Simulation summary

According to r2SCAN+rVV10, wurtzite Al0.75Sc0.25N co-doped with Mg (4.17% of cation sites) and Si (4.17% of cation sites) (σ = 0, single SQS configuration, Al32Sc12Si2Mg2N48) has a density ρ of 3.355 g/cm³, an effective IR-active phonon frequency for E ⊥ c of 622 cm^-1 and an effective polar phonon frequency along the c axis of 512 cm^-1.

According to r2SCAN+rVV10, polar orthorhombic (Pca21) Hf0.75Zr0.25O2 with Sr on 3.12% of the cation sites and compensating vacancies on 1.56% of the O sites (stress-free, one quasi-random Hf23Zr8SrO63 cell) has a density ρ of 9.170 g/cm³ and an ω_eff of the polar phonons of 305 cm^-1.

According to r2SCAN+rVV10, tetragonal (P42/nmc) Hf0.5Zr0.5O2 with uncompensated vacancies on 3.12% of the O sites (stress-free, one quasi-random Hf16Zr16O62 cell) has a density ρ of 8.313 g/cm³ and an ω_eff of the polar phonons of 180 cm^-1.

At the r2SCAN+rVV10 level, Pca2₁ HfO2 with 12.5% Lu on cation sites, compensated by vacancies on 3.12% of O sites (σ = 0, single SQS configuration, Hf28Lu4O62) shows a density ρ of 10.328 g/cm³ and an ω_eff of the polar phonons of 290 cm^-1.

At the PBEsol level, randomly located nitrogen vacancy defects (V_N) in W2N (I41/amd, tetragonal) (defect-to-lattice-site ratio 12.0:100, corresponding to 36% of the nitrogen positions) shows a density ρ of 18.3 g/cm³ and a volumetric strain with respect to the ideal crystal with an equal number of sites (error bar of at least 0.5 percentage points) of -3.8 %.

At the r2SCAN+rVV10 level, monoclinic HfO2 in P21/c symmetry with an Si fraction of 6.25% on the cation sites, dopants occupying neighbouring cation planes in turn, the planes normal to c of the polar phase (Hf30Si2O64 supercell, cell shape and volume relaxed to zero stress) shows a density ρ of 9.810 g/cm³ and an ω_eff of the polar phonons of 350 cm^-1.

According to r2SCAN+rVV10, P42/nmc tetragonal ZrO2, La on 18.8% of cation sites, compensating O vacancies on 4.69% of O sites (σ = 0, single SQS configuration, Zr26La6O61) (remark: the tetragonal cell is distorted, and is tetragonal only on average; nearer to cubic than to tetragonal) has a density ρ of 6.125 g/cm³ and an ω_eff of the polar phonons of 252 cm^-1.

According to r2SCAN+rVV10, t-ZrO2 (P42/nmc) (polar-phase (011) in-plane lattice, ε∥ = 0%, this phase in its lowest-energy epitaxial orientation) has a density ρ of 6.032 g/cm³ and an ω_eff of the polar phonons of 199 cm^-1.